Relaxed structures from a DFT study of a regular Si-O bond near the interface of SiO2 on the polar faces of 4H-SiC (model 3)

They can include metastable forms and reference structures, such as a clean host or a free molecule. Learned potentials proposed many of the starting structures, and made any amorphous part.

A reaction's end (C91H11NO62Si119), relaxed in r2SCAN:
284
Lattice="11.0972 0 0 -0.4268 11.089 0 -0.2774 0.1456 26.3739" pbc="T T T"
C 4.121 4.497 0.592
C 3.271 7.486 0.577
C 0.036 0.053 0.736
C 8.03 0.79 0.66
C 5.027 1.526 0.687
C 1.957 2.185 0.741
C 10.127 3.013 0.718
C 7.133 3.766 0.664
C 1.152 5.221 0.733
C 6.31 6.71 0.747
C 5.507 9.646 0.665
C 9.296 5.967 0.784
C 0.331 8.173 0.78
C 8.508 8.987 0.811
C 2.413 10.41 0.829
Si 3.714 2.752 1.224
Si 9.77 1.264 1.264
Si 6.735 2.029 1.299
Si 0.724 3.498 1.326
Si 8.847 4.242 1.312
Si 5.848 4.982 1.294
Si 2.863 5.74 1.254
Si 8.027 7.205 1.332
Si 5.011 7.942 1.29
Si 4.187 10.885 1.272
Si -0.107 6.456 1.358
Si 2.027 8.658 1.364
Si 10.228 9.447 1.397
Si 7.171 10.186 1.361
Si 1.623 0.544 1.609
C 9.727 1.274 3.189
C 6.725 2.021 3.188
C 3.721 2.76 3.154
C 0.745 3.497 3.219
C 8.852 4.235 3.205
C 5.857 4.979 3.183
C 2.884 5.728 3.167
C -0.099 6.458 3.241
C 8.014 7.216 3.219
C 5.008 7.939 3.188
C 7.162 10.162 3.232
C 4.168 10.886 3.188
C 2.039 8.664 3.251
C 10.175 9.424 3.273
C 1.613 0.541 3.399
Si 6.299 0.297 3.841
Si 8.437 2.507 3.828
Si 5.435 3.254 3.812
Si 2.458 3.999 3.819
Si 7.574 5.474 3.829
Si 4.583 6.213 3.824
Si 6.721 8.431 3.841
Si 3.343 1.046 3.877
Si 0.309 1.79 3.897
Si 10.563 4.734 3.851
Si 1.61 6.941 3.862
Si 9.724 7.694 3.87
Si 3.742 9.166 3.854
Si 0.766 9.883 3.935
Si 8.877 10.65 3.864
C 6.301 0.292 5.735
C 8.435 2.508 5.727
C 5.442 3.253 5.713
C 2.463 3.996 5.723
C 10.569 4.735 5.745
C 7.576 5.473 5.726
C 4.588 6.213 5.723
C 6.72 8.426 5.737
C 3.33 1.041 5.764
C 0.318 1.783 5.776
C 1.612 6.946 5.755
C 9.717 7.69 5.761
C 3.742 9.169 5.751
C 0.761 9.895 5.808
C 8.868 10.643 5.755
Si 6.723 2.02 6.349
Si 5.866 4.98 6.349
Si 1.61 0.547 6.396
Si 9.71 1.28 6.377
Si 3.743 2.77 6.367
Si 0.757 3.51 6.375
Si 8.86 4.239 6.353
Si 2.889 5.716 6.371
Si -0.095 6.46 6.38
Si 8.004 7.197 6.365
Si 5.016 7.931 6.371
Si 2.042 8.664 6.404
Si 10.142 9.409 6.404
Si 7.156 10.147 6.369
Si 4.173 10.891 6.381
C 6.72 2.016 8.232
C 3.736 2.767 8.25
C 8.866 4.244 8.236
C 5.864 4.979 8.237
C 1.605 0.545 8.285
C 9.711 1.273 8.252
C 0.762 3.509 8.259
C 2.887 5.718 8.264
C -0.088 6.47 8.269
C 8.008 7.198 8.251
C 5.013 7.924 8.264
C 2.038 8.668 8.292
C 10.143 9.412 8.293
C 7.156 10.139 8.259
C 4.165 10.886 8.264
Si 7.15 3.747 8.849
Si 10.986 0.051 8.919
Si 8.001 0.783 8.873
Si 5.009 1.532 8.879
Si 2.038 2.275 8.906
Si 10.147 2.997 8.861
Si 4.158 4.484 8.897
Si 1.183 5.233 8.905
Si 9.3 5.978 8.873
Si 6.307 6.698 8.885
Si 3.309 7.432 8.923
Si 0.331 8.192 8.938
Si 8.441 8.911 8.918
Si 5.446 9.649 8.887
Si 2.459 10.396 8.911
C 10.15 2.986 10.732
C 7.156 3.749 10.719
C 7.989 0.775 10.754
C 4.998 1.53 10.764
C 2.036 2.278 10.802
C 4.15 4.482 10.793
C 1.18 5.237 10.806
C 9.321 5.988 10.751
C 6.315 6.692 10.775
C 3.301 7.428 10.836
C 8.451 8.901 10.831
C 5.445 9.639 10.773
C 2.457 10.399 10.806
C 10.55 11.145 10.825
C 0.339 8.208 10.857
Si 6.71 2.03 11.343
Si 8.888 4.247 11.285
Si 1.599 0.551 11.418
Si 9.666 1.29 11.416
Si 0.738 3.507 11.391
Si 5.871 4.96 11.374
Si 8.026 7.154 11.441
Si 5.025 7.909 11.405
Si 7.153 10.135 11.393
Si 4.175 10.885 11.388
Si 3.745 2.766 11.466
Si 2.877 5.695 11.478
Si -0.083 6.477 11.451
Si 2.051 8.692 11.491
Si 10.146 9.433 11.504
C 8.934 4.265 13.084
C 6.715 2.01 13.178
C 5.86 4.966 13.218
C 1.594 0.571 13.301
C 9.623 1.301 13.331
C 0.706 3.514 13.272
C 5.031 7.881 13.284
C 7.144 10.106 13.273
C 4.194 10.879 13.271
C 3.768 2.765 13.382
C 2.871 5.674 13.445
C -0.053 6.494 13.367
C 8.04 7.112 13.365
C 2.084 8.718 13.436
C 10.152 9.459 13.469
Si 6.327 0.326 13.779
Si 0.241 1.789 13.816
Si 3.34 1.02 13.864
Si 8.333 2.682 13.872
Si 10.527 4.766 13.859
Si 7.591 5.262 13.905
Si 4.638 6.142 13.895
Si 6.75 8.347 13.855
Si 2.388 3.895 13.989
Si 1.651 6.989 14.036
Si 9.723 7.684 14.008
Si 3.858 9.166 13.969
Si 8.787 10.67 13.987
Si 5.644 3.291 14.076
Si 0.797 9.984 14.054
C 7.411 3.793 15.133
O 6.426 0.51 15.418
O 0.088 1.851 15.432
O 3.387 0.809 15.501
O 10.294 4.857 15.5
O 4.839 5.971 15.527
H 9.722 7.654 15.492
O 6.709 8.261 15.487
O 4.234 9.166 15.609
O 8.476 10.704 15.633
O 2.073 3.599 15.656
O 1.761 7.173 15.684
O 0.979 10.226 15.71
N 4.968 2.956 15.868
H 3.96 2.992 16.019
H 5.277 2.006 16.084
H 7.431 3.782 16.218
Si 0.996 2.635 16.499
H 5.429 3.594 16.509
Si 5.559 8.778 16.504
Si 7.136 11.103 16.463
Si 2.37 0.147 16.574
Si 10.523 4.883 17.092
Si 4.704 6.119 17.119
Si 1.853 6.756 17.242
O 1.704 1.443 17.32
O 6.338 9.957 17.308
O 7.89 1.234 17.457
O -0.011 3.415 17.495
O 3.18 5.893 17.539
O 5.199 7.597 17.549
O 0.609 5.841 17.555
O 2.719 10.534 17.795
O 5.532 4.942 17.859
O 9.325 5.498 18.004
O 1.81 7.878 18.407
Si 7.603 1.689 18.961
O 7.034 3.204 19.004
Si 5.736 4.136 19.255
Si 9.624 6.268 19.43
O 10.499 7.654 19.425
Si 2.581 10.538 19.41
O 4.471 3.192 19.616
O 6.525 0.705 19.681
Si 0.901 8.232 19.714
O 8.996 1.626 19.78
O 1.155 9.845 19.831
O 3.835 9.626 19.905
O 3.075 0.951 20.036
O 8.168 6.667 19.993
O 10.411 5.17 20.345
O 5.987 5.22 20.416
O 5.882 7.881 20.505
Si 3.845 2.191 20.75
Si 6.784 6.576 20.808
Si 4.776 8.944 21.031
O 1.355 7.634 21.162
Si 6.277 0.614 21.296
Si 9.054 1.698 21.391
O 5.025 1.56 21.665
O 2.917 3.061 21.735
O 5.578 10.172 21.743
O 9.412 3.195 21.836
Si 10.356 4.502 21.815
O 10.125 0.659 21.995
O 7.602 1.244 21.978
O 3.811 8.138 22.035
O 2.791 5.707 22.08
Si 2.465 7.284 22.291
O 0.694 4.147 22.435
O 7.133 6.446 22.384
Si 2.296 4.262 22.616
O 9.653 5.58 22.77
O 8.743 9.635 23.249
Si 8.272 6.015 23.439
Si 9.503 11.058 23.438
O 2.014 7.604 23.851
O -0.124 11.023 24.104
O 2.711 4.19 24.194
O 8.686 7.285 24.33
Si 8.064 8.745 24.421
O 9.029 0.836 24.452
O 7.774 4.912 24.479
O 6.457 8.617 24.513
O 5.284 4.14 24.595
O 7.141 2.432 24.653
O 4.075 6.409 24.744
O 3.964 9.112 24.673
O 5.962 11.103 24.653
Si 3.168 7.736 25.044
Si 3.919 4.826 25.099
Si 7.593 0.994 25.183
Si 6.761 3.881 25.186
Si 5.389 9.675 25.184
Si 0.823 0.392 25.555
O 1.364 1.967 25.693
O 8.537 9.455 25.786
O 1.746 10.546 25.777
H 4.756 1.653 25.962
H 9.883 3.182 25.993
H 0.82 5.361 26.008
H 6.051 6.854 26.026
H 9.056 6.126 26.07
H 0.053 8.33 26.056

A reaction's end (C91H11NO62Si119), relaxed in r2SCAN:
284
Lattice="11.0972 0 0 -0.4268 11.089 0 -0.2774 0.1456 26.3739" pbc="T T T"
C 4.123 4.493 0.586
C 3.271 7.483 0.579
C 0.037 0.052 0.735
C 8.03 0.786 0.661
C 5.03 1.525 0.688
C 1.959 2.183 0.74
C 10.13 3.011 0.717
C 7.137 3.763 0.664
C 1.155 5.22 0.732
C 6.313 6.707 0.746
C 5.506 9.643 0.665
C 9.299 5.967 0.779
C 0.333 8.173 0.78
C 8.509 8.98 0.809
C 2.414 10.409 0.828
Si 3.717 2.751 1.223
Si 9.772 1.262 1.263
Si 6.739 2.026 1.3
Si 0.727 3.496 1.325
Si 8.851 4.242 1.31
Si 5.851 4.979 1.29
Si 2.867 5.737 1.253
Si 8.03 7.202 1.334
Si 5.012 7.939 1.289
Si 4.189 10.884 1.272
Si -0.103 6.456 1.356
Si 2.029 8.657 1.364
Si 10.229 9.445 1.395
Si 7.173 10.182 1.358
Si 1.625 0.543 1.608
C 9.734 1.276 3.19
C 6.733 2.022 3.189
C 3.728 2.76 3.154
C 0.752 3.498 3.219
C 8.86 4.236 3.205
C 5.864 4.979 3.182
C 2.89 5.729 3.167
C -0.092 6.459 3.24
C 8.021 7.216 3.219
C 5.014 7.941 3.187
C 7.17 10.163 3.23
C 4.174 10.888 3.188
C 2.044 8.666 3.25
C 10.18 9.426 3.272
C 1.619 0.543 3.398
Si 6.306 0.298 3.841
Si 8.446 2.509 3.829
Si 5.443 3.255 3.811
Si 2.465 4 3.819
Si 7.583 5.474 3.828
Si 4.59 6.215 3.822
Si 6.729 8.433 3.839
Si 3.349 1.048 3.876
Si 0.317 1.793 3.898
Si 10.571 4.736 3.852
Si 1.617 6.944 3.861
Si 9.732 7.696 3.87
Si 3.748 9.169 3.851
Si 0.772 9.887 3.936
Si 8.884 10.653 3.865
C 6.31 0.296 5.736
C 8.448 2.513 5.729
C 5.454 3.256 5.714
C 2.474 4 5.724
C 10.583 4.739 5.747
C 7.59 5.475 5.726
C 4.599 6.218 5.72
C 6.734 8.431 5.734
C 3.75 9.174 5.747
C 3.338 1.045 5.764
C 0.331 1.788 5.779
C 1.622 6.952 5.755
C 9.73 7.697 5.761
C 0.769 9.903 5.809
C 8.878 10.65 5.76
Si 6.736 2.023 6.349
Si 5.878 4.984 6.344
Si 1.621 0.553 6.402
Si 9.725 1.287 6.383
Si 3.753 2.773 6.366
Si 0.769 3.514 6.381
Si 8.876 4.243 6.355
Si 2.9 5.721 6.367
Si -0.084 6.466 6.381
Si 8.019 7.202 6.362
Si 5.028 7.94 6.364
Si 2.051 8.673 6.402
Si 10.153 9.417 6.408
Si 7.166 10.153 6.37
Si 4.181 10.894 6.379
C 6.74 2.02 8.235
C 3.75 2.769 8.249
C 8.888 4.248 8.239
C 5.88 4.986 8.23
C 8.027 7.205 8.245
C 1.619 0.555 8.298
C 9.734 1.286 8.261
C 0.778 3.514 8.271
C 2.901 5.726 8.257
C -0.077 6.477 8.27
C 5.03 7.942 8.252
C 2.049 8.681 8.29
C 10.157 9.424 8.3
C 7.17 10.149 8.262
C 4.175 10.893 8.262
Si 7.172 3.755 8.84
Si -0.095 0.063 8.936
Si 8.033 0.79 8.877
Si 5.024 1.533 8.873
Si 2.055 2.283 8.922
Si 10.167 3.007 8.886
Si 4.171 4.488 8.883
Si 1.197 5.241 8.905
Si 9.313 5.981 8.878
Si 6.322 6.715 8.865
Si 3.327 7.448 8.903
Si 0.344 8.198 8.938
Si 8.453 8.918 8.917
Si 5.458 9.668 8.892
Si 2.472 10.407 8.923
C 7.18 3.759 10.705
C 6.33 6.72 10.743
C 8.041 0.785 10.759
C 5.024 1.527 10.755
C 2.063 2.286 10.832
C 10.179 3.003 10.774
C 4.165 4.484 10.774
C 1.198 5.25 10.8
C 9.329 5.986 10.762
C 3.328 7.452 10.796
C 8.459 8.909 10.827
C 5.456 9.672 10.785
C 2.466 10.412 10.827
C -0.102 0.07 10.85
C 0.35 8.212 10.856
Si 6.747 2.026 11.297
Si 8.899 4.252 11.322
Si 5.887 4.989 11.312
Si 0.776 3.529 11.433
Si 2.902 5.731 11.432
Si 8.034 7.162 11.434
Si 5.043 7.936 11.385
Si 7.174 10.155 11.398
Si 4.175 10.904 11.429
Si 1.612 0.564 11.459
Si 9.71 1.312 11.473
Si 3.789 2.757 11.459
Si -0.074 6.478 11.453
Si 2.071 8.688 11.478
Si 10.151 9.436 11.5
C 6.747 2.006 13.109
C 8.93 4.264 13.144
C 5.869 4.998 13.133
C 1.593 0.576 13.349
C 0.786 3.557 13.325
C 2.913 5.743 13.339
C 5.057 7.916 13.256
C 7.163 10.142 13.274
C 4.178 10.905 13.35
C 3.831 2.74 13.404
C -0.057 6.486 13.365
C 8.035 7.119 13.361
C 2.101 8.698 13.411
C 10.145 9.452 13.444
C 9.684 1.343 13.452
Si 6.333 0.352 13.796
Si 6.764 8.38 13.844
Si 8.307 2.673 13.89
Si 5.661 3.306 13.889
Si 2.542 4.004 13.948
Si 10.548 4.761 13.898
Si 7.553 5.276 13.887
Si 4.658 6.183 13.853
Si 3.302 1.025 14
Si 0.331 1.861 13.957
Si 1.651 6.973 14.01
Si 9.724 7.681 14.003
Si 3.867 9.161 13.983
Si 0.795 9.933 13.996
Si 8.807 10.682 14.017
C 7.174 3.747 15.121
O 6.457 0.575 15.415
O 10.23 4.802 15.523
O 4.866 6.088 15.474
H 9.719 7.658 15.485
O 6.738 8.303 15.47
O 0.416 2.094 15.565
N 2.846 3.944 15.616
O 4.234 9.128 15.622
O 0.958 9.964 15.645
O 3.071 0.887 15.663
O 1.669 7.038 15.669
O 8.483 10.695 15.656
H 3.139 3.041 15.956
H 7.173 3.744 16.207
H 2.3 4.371 16.341
Si 5.579 8.756 16.508
Si 7.128 11.115 16.47
Si 1.683 11.029 16.624
Si 10.415 4.745 17.125
Si 4.717 6.102 17.071
Si 0.586 2.21 17.172
Si 1.762 6.626 17.234
O 6.314 9.971 17.299
O 0.901 0.649 17.5
O 7.935 1.216 17.476
O 0.727 5.43 17.495
O 5.3 7.55 17.544
O 10.437 3.179 17.596
O 3.205 6.023 17.576
O 5.473 4.861 17.772
O 2.657 10.489 17.793
O 1.82 2.975 17.917
O 9.339 5.629 17.958
H 2.587 2.459 18.173
O 1.535 7.771 18.348
Si 7.603 1.692 18.962
O 7.016 3.198 19
Si 5.675 4.089 19.174
Si 2.54 10.487 19.409
Si 9.544 6.26 19.452
O 10.372 7.662 19.548
O 4.432 3.107 19.554
O 6.529 0.696 19.677
Si 0.805 8.18 19.743
O 8.985 1.637 19.805
O 3.817 9.6 19.885
O 1.14 9.773 19.865
O 3.025 0.921 20.008
O 8.068 6.578 19.993
O 10.345 5.118 20.306
O 5.86 5.174 20.357
O 5.822 7.829 20.535
Si 3.819 2.154 20.731
Si 6.685 6.492 20.804
Si 4.742 8.925 21.031
O 1.316 7.555 21.161
Si 6.265 0.592 21.284
Si 9.031 1.691 21.414
O 4.991 1.516 21.645
O 2.904 3.045 21.712
O 5.566 10.148 21.724
Si 10.337 4.492 21.799
O 9.405 3.179 21.882
O 10.106 0.646 22.001
O 7.575 1.232 21.989
O 3.749 8.166 22.043
O 2.816 5.697 22.088
Si 2.438 7.263 22.296
O 0.692 4.169 22.405
O 7.054 6.323 22.376
Si 2.297 4.252 22.599
O 9.631 5.594 22.726
O 8.734 9.624 23.252
Si 8.24 5.976 23.412
Si 9.493 11.045 23.444
O 1.991 7.583 23.859
O -0.131 11.017 24.107
O 2.719 4.169 24.179
O 8.633 7.261 24.29
Si 8.043 8.73 24.413
O 9.019 0.825 24.457
O 7.813 4.868 24.48
O 6.436 8.613 24.508
O 5.297 4.159 24.59
O 7.115 2.414 24.656
O 4.062 6.405 24.741
O 3.946 9.108 24.677
O 5.951 11.095 24.655
Si 3.153 7.729 25.043
Si 3.918 4.82 25.089
Si 7.582 0.983 25.184
Si 6.767 3.872 25.186
Si 5.373 9.669 25.184
Si 0.822 0.39 25.555
O 1.364 1.965 25.692
O 8.537 9.423 25.78
O 1.746 10.546 25.776
H 4.762 1.653 25.963
H 9.887 3.181 25.992
H 0.823 5.359 26.007
H 6.054 6.853 26.025
H 9.056 6.127 26.064
H 0.056 8.33 26.056

A reaction's end (C91H11NO62Si119), relaxed in r2SCAN:
284
Lattice="11.0972 0 0 -0.4268 11.089 0 -0.2774 0.1456 26.3739" pbc="T T T"
C 4.105 4.485 0.609
C 3.255 7.474 0.594
C 8.013 0.778 0.677
C 5.011 1.514 0.704
C 10.111 3.001 0.735
C 7.117 3.755 0.681
C 1.136 5.209 0.75
C 5.491 9.634 0.682
C 0.02 0.042 0.753
C 1.941 2.173 0.758
C 9.279 5.955 0.801
C 6.294 6.698 0.764
C 0.314 8.161 0.797
C 8.491 8.975 0.828
C 2.397 10.399 0.846
Si 3.698 2.74 1.241
Si 9.753 1.252 1.282
Si 6.719 2.017 1.316
Si 0.708 3.486 1.343
Si 8.831 4.231 1.33
Si 5.832 4.971 1.311
Si 2.847 5.728 1.271
Si 8.011 7.193 1.349
Si 4.994 7.93 1.308
Si 4.171 10.873 1.289
Si -0.123 6.444 1.375
Si 2.01 8.646 1.381
Si 10.211 9.435 1.414
Si 7.155 10.174 1.378
Si 1.607 0.532 1.627
C 9.711 1.262 3.206
C 6.709 2.009 3.205
C 3.705 2.748 3.171
C 0.729 3.485 3.236
C 8.836 4.223 3.223
C 5.841 4.967 3.2
C 2.867 5.717 3.184
C 7.997 7.204 3.236
C 4.992 7.928 3.205
C 7.146 10.15 3.249
C 4.151 10.874 3.205
C -0.115 6.446 3.259
C 2.022 8.652 3.268
C 10.159 9.412 3.29
C 1.597 0.529 3.416
Si 8.421 2.495 3.845
Si 5.419 3.243 3.829
Si 2.441 3.987 3.836
Si 7.558 5.462 3.846
Si 4.566 6.201 3.841
Si 6.283 0.285 3.858
Si 3.327 1.034 3.894
Si 0.293 1.778 3.914
Si 10.546 4.722 3.869
Si 1.593 6.929 3.88
Si 9.707 7.682 3.888
Si 6.705 8.419 3.858
Si 3.726 9.155 3.871
Si 8.861 10.639 3.881
Si 0.75 9.871 3.953
C 8.418 2.497 5.744
C 5.426 3.241 5.73
C 2.447 3.984 5.74
C 7.559 5.461 5.743
C 4.571 6.201 5.74
C 6.284 0.28 5.752
C 3.313 1.03 5.781
C 0.302 1.771 5.793
C 10.553 4.723 5.762
C 1.596 6.934 5.772
C 9.7 7.678 5.778
C 6.704 8.414 5.753
C 3.725 9.157 5.768
C 0.744 9.883 5.825
C 8.851 10.631 5.773
Si 1.594 0.535 6.412
Si 9.693 1.267 6.394
Si 6.707 2.008 6.366
Si 3.726 2.758 6.384
Si 0.74 3.499 6.392
Si 8.844 4.228 6.37
Si 5.849 4.968 6.366
Si 2.873 5.704 6.388
Si -0.112 6.448 6.398
Si 7.987 7.185 6.382
Si 4.999 7.919 6.388
Si 2.026 8.652 6.421
Si 10.125 9.397 6.421
Si 7.139 10.135 6.386
Si 4.156 10.879 6.398
C 6.704 2.004 8.249
C 1.588 0.533 8.302
C 9.694 1.261 8.27
C 3.72 2.755 8.267
C 0.745 3.497 8.276
C 8.85 4.231 8.253
C 5.847 4.966 8.254
C 2.87 5.705 8.281
C -0.105 6.458 8.286
C 7.991 7.186 8.268
C 4.997 7.912 8.28
C 2.022 8.656 8.309
C 10.127 9.4 8.31
C 7.14 10.127 8.276
C 4.149 10.874 8.281
Si 7.984 0.771 8.89
Si 4.992 1.52 8.896
Si 2.021 2.263 8.923
Si 10.13 2.985 8.879
Si 7.133 3.735 8.866
Si 4.141 4.472 8.914
Si 1.166 5.221 8.922
Si 9.283 5.966 8.89
Si 6.29 6.686 8.902
Si 3.292 7.42 8.94
Si 8.424 8.899 8.935
Si 5.43 9.637 8.904
Si 2.443 10.384 8.928
Si 10.543 11.128 8.936
Si 0.314 8.18 8.954
C 10.133 2.974 10.749
C 7.139 3.737 10.736
C 7.972 0.763 10.771
C 4.982 1.518 10.781
C 2.019 2.266 10.819
C 4.133 4.47 10.81
C 1.163 5.225 10.822
C 9.304 5.976 10.768
C 6.298 6.68 10.792
C 8.434 8.889 10.848
C 5.428 9.627 10.79
C 2.44 10.387 10.823
C 10.533 11.133 10.842
C 3.284 7.415 10.853
C 0.322 8.196 10.874
Si 8.872 4.235 11.302
Si 1.582 0.539 11.435
Si 9.65 1.278 11.433
Si 6.694 2.018 11.36
Si 0.721 3.495 11.408
Si 5.854 4.948 11.391
Si 5.008 7.897 11.422
Si 7.137 10.123 11.41
Si 4.158 10.873 11.405
Si 3.729 2.754 11.482
Si 2.86 5.684 11.495
Si -0.1 6.465 11.468
Si 8.01 7.142 11.458
Si 2.035 8.68 11.508
Si 10.13 9.421 11.521
C 8.917 4.253 13.101
C 6.698 1.998 13.195
C 5.844 4.954 13.235
C 1.577 0.559 13.318
C 9.607 1.289 13.348
C 0.69 3.502 13.289
C 5.015 7.869 13.301
C 7.127 10.094 13.29
C 4.178 10.867 13.288
C 3.751 2.753 13.399
C -0.07 6.482 13.383
C 8.023 7.1 13.382
C 2.854 5.662 13.461
C 2.068 8.706 13.453
C 10.136 9.447 13.486
Si 6.311 0.314 13.796
Si 0.225 1.777 13.833
Si 3.324 1.008 13.88
Si 8.317 2.67 13.889
Si 10.51 4.754 13.876
Si 7.574 5.25 13.921
Si 4.621 6.13 13.912
Si 6.733 8.335 13.872
Si 2.371 3.883 14.005
Si 9.707 7.672 14.025
Si 3.842 9.153 13.986
Si 8.77 10.658 14.004
Si 5.628 3.278 14.093
Si 1.635 6.977 14.053
Si 0.78 9.972 14.07
C 7.395 3.782 15.15
O 6.409 0.498 15.435
O 0.071 1.839 15.449
O 3.37 0.797 15.517
O 10.278 4.846 15.517
O 4.822 5.959 15.544
H 9.705 7.641 15.509
O 6.693 8.249 15.504
O 4.217 9.154 15.626
O 8.459 10.693 15.65
O 2.057 3.587 15.673
O 1.745 7.159 15.7
O 0.963 10.214 15.727
N 4.952 2.943 15.884
H 3.942 2.979 16.034
H 5.259 1.992 16.1
H 7.415 3.772 16.235
Si 0.98 2.623 16.516
H 5.413 3.58 16.526
Si 5.543 8.766 16.521
Si 7.119 11.091 16.48
Si 2.354 0.135 16.59
Si 10.507 4.872 17.109
Si 4.689 6.107 17.136
O 1.688 1.431 17.336
Si 1.837 6.744 17.259
O 6.321 9.945 17.325
O 7.873 1.223 17.474
O -0.027 3.403 17.511
O 0.593 5.829 17.573
O 3.164 5.881 17.557
O 5.184 7.584 17.566
O 2.704 10.523 17.811
O 5.517 4.929 17.873
O 9.309 5.486 18.021
O 1.794 7.866 18.423
Si 7.588 1.678 18.978
O 7.019 3.194 19.023
Si 5.721 4.125 19.271
Si 9.609 6.256 19.447
O 10.484 7.642 19.442
Si 2.566 10.526 19.427
O 4.455 3.181 19.633
O 6.509 0.694 19.699
Si 0.885 8.221 19.73
O 8.98 1.615 19.798
O 1.139 9.833 19.848
O 3.82 9.614 19.922
O 8.154 6.655 20.012
O 3.06 0.939 20.053
O 5.969 5.211 20.43
O 10.397 5.157 20.361
O 5.869 7.872 20.523
Si 3.829 2.18 20.766
Si 6.768 6.565 20.825
Si 4.76 8.933 21.049
O 1.34 7.623 21.178
Si 6.26 0.603 21.314
Si 9.037 1.688 21.409
O 5.009 1.551 21.682
O 2.9 3.049 21.751
Si 10.34 4.491 21.832
O 5.561 10.162 21.76
O 9.395 3.185 21.855
O 10.108 0.648 22.013
O 7.585 1.234 21.996
O 2.774 5.696 22.098
O 3.797 8.124 22.052
Si 2.449 7.273 22.308
O 7.115 6.431 22.402
O 0.678 4.134 22.453
Si 2.279 4.25 22.633
O 9.638 5.572 22.785
O 8.725 9.624 23.267
Si 8.256 6.003 23.456
Si 9.485 11.046 23.456
O 1.998 7.594 23.868
O -0.141 11.01 24.122
O 2.696 4.177 24.212
O 8.669 7.273 24.347
Si 8.046 8.733 24.439
O 9.012 0.825 24.47
O 7.761 4.897 24.495
O 6.439 8.604 24.531
O 5.269 4.132 24.612
O 7.123 2.419 24.671
O 3.947 9.101 24.691
O 5.946 11.091 24.671
O 4.057 6.397 24.761
Si 3.903 4.814 25.116
Si 3.151 7.724 25.061
Si 7.576 0.982 25.2
Si 6.746 3.869 25.203
Si 5.372 9.662 25.202
Si 0.807 0.38 25.573
O 1.348 1.954 25.71
O 8.52 9.443 25.803
O 1.729 10.534 25.794
H 4.741 1.642 25.979
H 9.867 3.17 26.01
H 0.804 5.349 26.025
H 6.034 6.843 26.043
H 9.04 6.114 26.087
H 0.037 8.318 26.073
